[MACE-MPA-0 (machine-learned potential)] In6GaP4As3 (Cm), neutral As monovacancy (next to 1 Ga and 3 In), 42-atom cell, from the pure elements: E_f = 1.82 eV
[r2SCAN] Pb4S3Se (Pmmm), neutral Pb interstitial, 32-atom cell, from the pure elements (remark: doubtful: it includes the strain energy of another functional's geometry): E_f = 2.93 eV
[r2SCAN] WCo4NiSi9 (R3m), neutral Si monovacancy (site 5 of 9), 45-atom cell, from the pure elements: E_f = 2.53 eV
[MACE-MPA-0 (machine-learned potential)] NiTeS2 (R-3m), neutral Te monovacancy, 28-atom cell, from the pure elements: E_f = -0.90 eV
[MACE-MPA-0 (machine-learned potential)] HfAuAl (P-6m2), neutral Al-on-Au antisite, 36-atom cell, from the pure elements: E_f = 0.50 eV
[LDA] YIr6Ge3Si (P-6m2), neutral Ir vacancy (12-fold site), 33-atom cell, from the pure elements (remark: doubtful: it includes the strain energy of another functional's geometry): E_f = 1.40 eV
[HSE06] Y3Ru3Ga8 (C2/m), neutral Ga interstitial, 28-atom cell, from the pure elements (remark: doubtful: it includes the strain energy of another functional's geometry): E_f = 1.49 eV
[SevenNet-0 (machine-learned potential)] MgRu2Ge2 (P4/mbm), neutral antisite Mg on the Ge sublattice, 30-atom cell, from the pure elements: E_f = -0.27 eV
[PET-OMat-S (machine-learned potential)] Ti4Nb4Si5Ge3 (Pm), neutral Ge vacancy (site 2 of 3), 32-atom cell, from the pure elements: E_f = 1.90 eV
[r2SCAN] MgRh2PdB (P4/mmm), neutral B vacancy, 30-atom cell, from the pure elements: E_f = 1.37 eV
[rSCAN] Ge7C (P-43m), neutral Ge monovacancy (next to 4 Ge), 32-atom cell, C-rich (remark: doubtful: it includes the strain energy of another functional's geometry): E_f = 1.91 eV
[HSE06] NbNi2 (P63/mmc), neutral Nb-on-Ni antisite (site 1 of 2), 36-atom cell, Ni-rich (remark: doubtful: it includes the strain energy of another functional's geometry): E_f = -0.39 eV
[PBEsol] AuCu4 (C2/m), neutral Au monovacancy, 30-atom cell, Au-rich (remark: doubtful: it relaxed to a cell whose proportions differ from the given one's by over 8%): E_f = 1.64 eV
[PBEsol] YRhAu2 (P4/mmm), neutral Rh vacancy, 32-atom cell, from the pure elements: E_f = 1.49 eV
[PBEsol] LaCu7O12 (Im-3), neutral O vacancy, 40-atom cell, from the pure elements: E_f = 1.13 eV
[rVV10] SnSi9 (I-4), neutral Sn interstitial, 30-atom cell, Sn-rich (remark: doubtful: it includes the strain energy of another functional's geometry): E_f = 4.89 eV
[PET-OMAD-S (machine-learned potential)] TiV2Sn (P42/mmc), neutral Ti monovacancy, 32-atom cell, from the pure elements: E_f = 1.61 eV
[PBEsol] Mg3Ag3Sn (P63/m), neutral Sn monovacancy, 28-atom cell, from the pure elements: E_f = 1.23 eV
[r²SCAN+SOC] MgAu5Ag2 (C2/m), neutral Mg monovacancy, 32-atom cell, from the pure elements (remark: doubtful: it includes the strain energy of another functional's geometry): E_f = 2.04 eV
[HSE06] ScRhCu4 (F-43m), neutral antisite Rh on the Cu sublattice, 24-atom cell, from the pure elements (remark: doubtful: it includes the strain energy of another functional's geometry): E_f = -0.32 eV
[MACE-MPA-0 (machine-learned potential)] Pb2CdSe2Te (P-3m1), neutral antisite Te on the Pb sublattice, 24-atom cell, from the pure elements: E_f = 1.45 eV
[HSE06] TaMoC2 (P-3m1), neutral Ta monovacancy, 36-atom cell, from the pure elements (remark: doubtful: it includes the strain energy of another functional's geometry): E_f = 4.83 eV
[r²SCAN+SOC] Y3Au2Ga (P4/mmm), neutral Y interstitial, 24-atom cell, from the pure elements (remark: doubtful: it includes the strain energy of another functional's geometry): E_f = 3.86 eV
[optB86b-vdW] Ba2Ca2As2O (I4/mmm), neutral antisite Ca on the Ba sublattice, 35-atom cell, from the pure elements (remark: doubtful: it includes the strain energy of another functional's geometry): E_f = 0.24 eV